Simulation summary

With r²SCAN, we obtain for CsTiO6Cl (P312) (+2.4% biaxial strain in the (0001) plane, other dimensions held) a lowest optical phonon at the zone centre (negative if imaginary) of 56.58 cm⁻¹, a mean electronic relative permittivity of 3.647 and a long-wavelength refractive index (mean over directions) of 1.910.
Calculations on orthorhombic MoCo₂ (Immm, orthorhombic) with r²SCAN yield a density of states within about 0.2 eV of the Fermi level of 0.821 states/eV per atom, a mean Fermi velocity of 3.461 10⁵ m/s, a spin polarisation near the Fermi level of -39.83 % and a largest spin moment on one atom of 1.411 μB.
With OFR2, we obtain for LaAuSi (Pmmm) (on the lattice of LaZnSi) a density of states within about 0.2 eV of the Fermi level of 0.520 states/eV per atom.
With GGA-PBEsol, we obtain for monoclinic ordered Mg₀.₈Hg₀.₂O (C2/m, monoclinic) a lowest optical phonon at the zone centre (negative if imaginary) of 80.96 cm⁻¹, a mean electronic relative permittivity of 4.337, a mean lattice thermal conductivity at 300 K of 4.351 W/(m K), a mean lattice thermal conductivity at 300 K with a single isotope of each element of 4.394 W/(m K) and a long-wavelength refractive index (mean over directions) of 2.083.
With HSE, we obtain for Au2CdGeSeSTe2 (Cm) a theoretical band gap of 0.61 eV.
With r²SCAN, we obtain for Ni2AgSn (P63/mmc) a volume of 15.2 Å³ per atom.
Calculations on monoclinic KRbCaZn₂Se₄ (Cm, monoclinic) with r²SCAN yield a theoretical band gap of 2.30 eV.
With HSE, we obtain for rhombohedral Mg₂CdHg₄S₇ (R3m, rhombohedral) (under biaxial strain of +1% in the (0001) plane) a theoretical band gap of 1.08 eV.
With vdW-DF-cx, we obtain for monoclinic TeS₂ (C2, monoclinic) (under biaxial strain of +3.6% in the (100) plane) (remark: doubtful: it relaxed to a cell whose proportions differ from the given one's by over 8%) an energy relative to the unstrained cell of 10.70 meV/atom and a mean in-plane stress, positive in tension of 1.984 GPa.
Calculations on rhombohedral MnS₂ (R3̄m, rhombohedral) with vdW-DF-cx yield a lowest optical phonon at the zone centre (negative if imaginary) of 250.5 cm⁻¹.
With r²SCAN, we obtain for rhombohedral TaW₄ (R3̄m, rhombohedral) (remark: without LO-TO splitting) a highest zone-center phonon frequency of 203 cm⁻¹.
Calculations on trigonal BaMg₂P₂O₈ (P3̄, trigonal) with GGA-PBEsol (remark: doubtful) yield a hole mass (harmonic mean over directions) of 6.090 m_e.